DFT results

crystal & system & functional & remark & QCC C_Q for Zn-67 [MHz] \\
\hline
a-InZnO (In:Zn = 1:2) & Zn atom (bonded to 4 O; 3.43 Å from the defect) at interstitial H (charge +1; as a hydroxyl; nearest metals Zn at 2.2 Å, In at 2.5 Å, In at 2.7 Å, Zn at 2.8 Å and Zn at 2.9 Å) & HSE06 on r2SCAN geometries & such values missed their lab check; a learned potential made the glass & -14.2 \\